Calculated properties

In₄Eu (No. 12) by DFT-r2SCAN => resistivity × MFP, worst axis 30.4 ×10⁻¹⁶ Ω m², spin polarization of the current 2 %
TiHfN₂ (No. 123) by DFT-r2SCAN => small-sphere absorption in water over the 400–700 nm range 53 μm²/μm³, small-sphere absorption in water over the 700–1350 nm range 1.7 μm²/μm³
Li₂GeBr₄ (No. 43) by r²SCAN+rVV10 => V/N 25 A^3/atom
RbNa2TiF6 (Pnnm) by r²SCAN+U => magnetic moment 0.1 μB/atom
Rh₃CeB₂ (No. 191) by DFT-r2SCAN => formation energy per atom -0.8 eV per atom
Zn₉Mg₂Ca₃ (No. 71) by DFT-r2SCAN => shortest Zn–Zn distance 2.56 Å, Mg–Zn nearest-neighbor distance 2.73 Å, Ca–Zn nearest-neighbor distance 3.06 Å
potassium stannate (K₂SnO₃) (No. 62) by DFT-r2SCAN => B/G 2.12, longitudinal sound velocity vL 4.67 km/s, transverse acoustic velocity 2.51 km/s, Debye-averaged speed of sound 2.80 km/s, θD 322 K, minimum lattice contribution to the thermal conductivity 0.80 W/(m·K)
C₃H₁₄F₅N (No. 2) by r²SCAN+rVV10 => formation energy relative to the convex hull 66 meV/atom, crystal binding energy relative to isolated atoms 3.71 eV per atom, crystallographic density Dx 1.41 g cm⁻³
CuNaKP₂O₇ (No. 14) by DFT-r2SCAN => shear modulus 22.5 GPa, E 57.4 GPa, transverse contraction ratio 0.28, crystallographic density Dx 3.02 g cm⁻³, bulk modulus (K) 37.2 GPa, elastic anisotropy index Aᵁ 1.2
B2TeO5 (C2/c) by r²SCAN+rVV10 => formation energy per atom -1.9 eV per atom
nickel disulfide (NiS₂) (No. 58) by DFT-r2SCAN => 44 component of the elastic stiffness tensor in Voigt notation 55.0 GPa, 55 component of the elastic stiffness tensor in Voigt notation 52.0 GPa, 66 component of the elastic stiffness tensor in Voigt notation 82.1 GPa
In₂SrBa₄ (No. 166) by DFT-r2SCAN => DOS(EF) 0.94 per eV per atom
PdAgF₄ (No. 140) by DFT-r2SCAN => mean Ag Bader volume 16.7 Å^3, mean Pd Bader volume 13.8 Å^3, mean F Bader volume 12.5 Å^3
Hf₂Sc₂C₃ (No. 12) by DFT-r2SCAN => formation energy per atom -0.8 eV per atom
Zn₂NiMg₂ (No. 72) by DFT-r2SCAN => formation energy per atom -0.1 eV per atom
Ti₂TlTe₄ (No. 12) by r²SCAN+rVV10 => formation energy per atom -0.7 eV per atom
Rb4ZnSb2 (R-3m) by r²SCAN+SOC => valence-band spin splitting 0.00 meV, valence-band spin-splitting coefficient α 0.00 eV Å, spin splitting ΔCB 0.00 meV, spin-splitting coefficient αCB 0.00 eV Å
PuLiF₆ (No. 148) by r²SCAN+U => mean Bader effective charge QB of Li 0.93 e, mean Bader effective charge QB of Pu 3.00 e, mean Bader effective charge QB of F -0.65 e
Cs4AcPa3O12 (Im-3m) by DFT-r2SCAN => Pa–O nearest-neighbor distance 2.05 Å, Ac–O nearest-neighbor distance 2.47 Å, Cs–O nearest-neighbor distance 3.20 Å
AlGa₃Ti₅ (No. 193) by DFT-r2SCAN => EFG Vzz (Ga) -6.45 ×10²¹ V/m², electric field gradient asymmetry η at the gallium nucleus 0.13, Ga NQCC (absolute value) 26.7 MHz, max. NQR freq. (Ga) 13.4 MHz, EFG Vzz (Al) -0.76 ×10²¹ V/m², electric field gradient asymmetry η at the aluminum nucleus 0.00
HgMgK₂F₆ (No. 225) by DFT-r2SCAN => formation energy relative to the convex hull 29 meV/atom, crystal binding energy relative to isolated atoms 3.76 eV per atom, crystallographic density Dx 4.55 g cm⁻³, DFT+SOC formation energy -2.842 eV per atom
CrSnO₄B (No. 62) by r²SCAN+U => EFG Vzz (Cr) -4.49 ×10²¹ V/m², electric field gradient asymmetry η at the chromium nucleus 0.57, Cr NQCC (absolute value) 16.3 MHz, max. NQR freq. (Cr) 8.58 MHz, EFG Vzz (Sn) -18.3 ×10²¹ V/m², electric field gradient asymmetry η at the tin nucleus 0.33
Ti6GaN (R-3) by DFT-r2SCAN => V/N 15 A^3/atom
InAg₂SrGe (No. 44) by DFT-r2SCAN => mean Bader effective charge QB of Sr 1.42 e, mean Bader effective charge QB of Ag -0.43 e, mean Bader effective charge QB of In 0.18 e, mean Bader effective charge QB of Ge -0.74 e
Mo₂CrLiO₈ (No. 2) by r²SCAN+U => mean Li Bader volume 3.4 Å^3, mean Cr Bader volume 7.6 Å^3, mean Mo Bader volume 10.4 Å^3, mean O Bader volume 15.5 Å^3
Ag₃Mg₂Sc₂ (No. 166) by DFT-r2SCAN => unscreened intraband plasma energy 3.44 eV, unscreened plasma energy (minimum over polarisation directions) 3.12 eV, lowest plasmon excitation energy 9.88 eV, −ε′/ε″ (633 nm) 0.47, solar absorptance αs (opaque) 39 %, daylight transmittance of a 10 nm film 37 %
KScMo2O8 (P-3m1) by DFT-r2SCAN => B/G 1.81, longitudinal sound velocity vL 4.44 km/s, transverse acoustic velocity 2.50 km/s, Debye-averaged speed of sound 2.78 km/s, θD 320 K, minimum lattice contribution to the thermal conductivity 0.78 W/(m·K)
PtBaS₃ (No. 194) by DFT-r2SCAN => V/N 24 A^3/atom
K₈O₄Br (No. 12) by r²SCAN+rVV10 => V/N 32 A^3/atom
Be2Si2As3P (C2) by DFT-r2SCAN => CB effective mass me* at 6° from the a* direction 0.26 m₀, electron m* at 6° relative to the c axis 0.55 m₀, electron effective mass me* along the b direction 0.80 m₀
AuRbCsAs (No. 11) by r²SCAN+rVV10 => As 4s electron count per atom (filled states) 1.8, band center ε_4s − E_VBM of occupied As states -10.03 eV, As 4p electron count per atom (filled states) 4.4, band center ε_4p − E_VBM of occupied As states -1.66 eV
Na₅KH₆ (No. 12) by DFT-r2SCAN => mean K Bader volume 21.1 Å^3, mean Na Bader volume 10.2 Å^3, mean H Bader volume 18.5 Å^3